Calculated properties

At the HSE06 level, a Co dopant on a Ti site ($\mathrm{Co_{Ti}}$) in rutile TiO$_{2}$ (q = -1, S = 2, near-D2h (mmm) point group) (remark: the ground state is unsure) shows a net spin on all the Co atoms of 3.22 electrons, a net spin on all the O atoms of 0.73 electrons and a net spin on all the Ti atoms of 0.05 electrons. At the r²SCAN on HSE06 geometries level, a Co dopant on a Hf site ($\mathrm{Co_{Hf}}$) in HfZrO$_{4}$ (hafnium zirconium oxide) (Pc) (polar orthorhombic phase, Hf and Zr on alternating (001) planes, +1 charge state, spin S = 1, ≈C1 symmetry) (remark: a lower, rearranged state exists; the ground state is unsure) shows a net spin on all the Co atoms of 0.97 electrons, a net spin on all the Hf atoms of -0.01 electrons, a net spin on all the O atoms of 1.04 electrons and a net spin on all the Zr atoms of 0.00 electrons.